DFT (PBE) gives a neutral In vacancy in InAl3N4 (space group P3m1) (32-atom cell) (remark: doubtful: the moment doesn't fit the electron count, so bands are partly filled on this k-mesh) a total spin magnetic moment of the cell of 2.273 μB and a maximum local spin moment of 0.399 μB.
vdW-DF-cx gives a sheet of SnGeSb4Se8 (space group Cm) (1 layer) (remark: doubtful) an E_vac − E_CBM of 5.4 eV.
DFT (PBE) gives LiSbTe2 (space group R-3m) (under -1% of biaxial strain in the (0001) plane (on the ordered crystal's own axes)) an a-axis length of 4.298 Å and a cell parameter along the c axis of 21.31 Å.
DFT (PBE) predicts that a (11-20)-oriented surface of AlB2 (aluminum diboride) (space group P6/mmm, hexagonal) (thickness t = 9.0 Å) has a DOS within ~0.2 eV of E_F of 0.178 states/eV per atom.
DFT (PBE) gives Co2MoTi3(110) (space group Fmm2, orthorhombic) (thickness t = 4.3 Å) a workfunction of 3.6 eV.
DFT (PBEsol) predicts that a slab cut parallel to the (111) plane of Cr (chromium) (film thickness ~7 Å) has a DOS within ~0.2 eV of E_F of 0.942 states/eV per atom.
PBEsol+D3(BJ) predicts that ordered Ge0.5Si0.5O2 (space group I4_1md, tetragonal) (remark: doubtful: it includes the strain energy of another functional's geometry) has a formation energy of -2.3 eV/atom.
r2SCAN meta-GGA gives Co2Hf3Ge3(001) (space group Cmcm, orthorhombic) (thickness t = 6.6 Å) a workfunction of 4.6 eV.
DFT (PBEsol) gives L10 iron platinum(110) (space group P4/mmm, tetragonal) (thickness t = 7.6 Å) (remark: doubtful) a spin polarization P close to the Fermi level of -51.45 %.
PBE+D3(BJ) predicts that a freestanding sheet of ordered BiSbSe0.5Te2.5 (space group Pm, monoclinic) (number of layers: 2) (remark: doubtful) has an E_vac − E_CBM of 4.5 eV.
Measurements on bulk AlP (phase not stated) find a band gap of 2.45 eV (approximate). r2SCAN meta-GGA gives wurtzite aluminum phosphide(11-20) (thickness t = 17.4 Å) a calculated bandgap of 2.2 eV.
DFT (PBE) gives a freestanding sheet of YCl3 (yttrium chloride) (space group C2/m, monoclinic) (1L nanosheet) an IP of 8.3 eV.
SevenNet-0 (machine-learned potential) gives the (100) surface of CaMnSi (space group P4/nmm) (7.9 Å film) a γ_surf of 0.9 J m⁻².
DFT (PBEsol) predicts that SnCu2Ag (space group Cmcm, orthorhombic) has an a-axis length of 5.833 Å, a lattice parameter b of 9.574 Å and a cell parameter along the c axis of 4.390 Å.
r2SCAN+D3(BJ) predicts that TaHfS2Te2 (space group P2/m, monoclinic) has a DOS within ~0.2 eV of E_F of 0.443 states/eV per atom.
DFT-LDA predicts that the (11-20) surface of nickeline (NiAs) (space group P63/mmc) (3.6 Å film) has a DOS within ~0.4 eV of E_F of 0.555 states/eV per atom.